Task: estimate the r2SCAN ΔSCF on HSE06 geometries result for a Hf atom (bonded to 7 O at 2.06 to 2.23 Å; 5.6 Å into the amorphous HfO2 from the interface) in a stack of HfO2 on Ge(001) (remark: atoms' shifts narrowly missed their lab check; one small model of the interface; the frozen core made Hf's shifts 21% too large in test molecules).
Answer: Hf 4f chemical shift from the average binding energy in the bulk-like region of the amorphous HfO2 0.03 eV

Task: estimate the LAK ΔSCF on r2SCAN geometries result for a Hf atom (bonded to 4 O at 2.02 to 2.30 Å, 1 C at 2.06 Å and 1 N at 2.19 Å; bonded to the added C; 2.3 Å into the monoclinic HfO2(010) from the electrode's outer plane) at C on O's site (2.2 Å into the monoclinic HfO2(010) from the electrode's outer plane) in a stack of (010)-oriented monoclinic HfO2 between two (001)-oriented TiN electrodes (remark: atoms' shifts narrowly missed their lab check; one small model of the interface; the stack has a lower, rebuilt form; includes a wider rearrangement of the stack; without the defect, a final state screened by an electron from the metal, up to 1 eV under the poorly screened one; the frozen core made Hf's shifts 21% too large in test molecules).
Answer: defect-induced shift in the Hf 4f binding energy of the same atom -1.01 eV